{"compound": "amorphous InGaZnO4 of low density (5.53 g/cm³)", "system": "In atom (with a share of the trapped electrons; neighbours O at 2.22, 2.23 and 2.26 Å; H at 1.82 Å; nearest metal In at 2.84 Å; 1.82 Å from the defect) at an O vacancy holding one H (charge -1; as H on metal; the missing O was bonded to 4 In; nearest metals In at 1.9 Å, In at 2.0 Å, In at 2.5 Å, In at 2.7 Å and Ga at 3.6 Å)", "method": "HSE06 on r2SCAN geometries", "remark": "such values missed their lab check, which had only other elements; a learned potential made the glass; metals trap two of the electrons, and in HSE06 such forms are almost never as stable as charge +1; includes a lasting rearrangement of the glass", "QCC C_Q for In-115 [MHz]": -348, "electric field gradient asymmetry parameter": 0.34}
{"compound": "hexafluorobutadiene adsorbed on bare Co(0001)", "system": "molecularly adsorbed at 1.19 per nm²", "method": "rev-vdW-DF2", "remark": "the same calculation in r2SCAN+rVV10 missed its lab check", "ΔE_ads (negative means binding) [eV]": -1.49}